Simulation summary

Compound, Space group, Theory, Remark, net magnetic moment μ [μB/atom], experiment
tetragonal FeSiTb, I41md, DFT (r2SCAN), 4f moments left out, 0.00, "FeSiTb (PbFCl type, P4/nmm): saturation moment per atom = 1.37 μB"
tetragonal Al8Fe4Th, I4/mmm, DFT (r2SCAN), -, 0.00, -
ZrTaN3, Ibca, DFT (r2SCAN), -, 0.00, -
Bi2IrO7, Pc, r2SCAN+rVV10, the magnetic order is undecided, 0.06, -